DFT results

formula & system & functional & remark & result \\
\hline
zb-ZnO (F-43m) (110) free-standing film of 10 cation layers & 3 HF adsorbed per side per 58 Å², (2×2) surface unit cell, indices of the 4.5 × 4.5 × 4.5 Å bulk cell & r²SCAN+rVV10 & not checked against measurements & layer-averaged cation Bader charge (cation layer 1 from the surface, mean of top and bottom) 1.35 e; layer-averaged cation Bader charge (cation layer 2 from the surface, mean of top and bottom) 1.27 e; layer-averaged cation Bader charge (cation layer 3 from the surface, mean of top and bottom) 1.26 e; layer-averaged cation Bader charge (cation layer 4 from the surface, mean of top and bottom) 1.26 e; layer-averaged cation Bader charge (cation layer 5 from the surface, mean of top and bottom) 1.26 e \\
(110)-cut slab of alpha-PbO2-type SnO2 (Pbcn) with 2 cationic layers and vacuum on both sides & indices in the a, b, c = 4.7, 5.7, 5.2 Å setting, adsorbate-free & r²SCAN+rVV10 & not checked against measurements & layer-averaged cation Bader charge (cation layer 1 from the surface, mean of top and bottom) 2.52 e \\